Computed values

Rh5Mo3 in Amm2, no. 38, neutral point defect V_Rh (site 3 of 3), supercell of 32 atoms
functional: EV93
density of states within about 0.4 eV of the Fermi level: 0.866 states/eV per atom

NiAs-type titanium monoselenide, point defect Ga_Ti, 1 out of 18
functional: DFT-HSE06
density of states within about 0.4 eV of the Fermi level: 0.459 states/eV per atom

AlMn8Ti3 in P3m1, no. 156
functional: DFT-r2SCAN
density of states within about 0.4 eV of the Fermi level: 1.056 states/eV per atom

niobium monoxide in Pm-3m, no. 221, point defect Gd_Nb, 1 out of 12
functional: TM
density of states within about 0.4 eV of the Fermi level: 0.345 states/eV per atom
spin polarisation near the Fermi level: -2.25 %
net spin moment of the cell: 6.96 μB
largest spin moment on one atom: 6.758 μB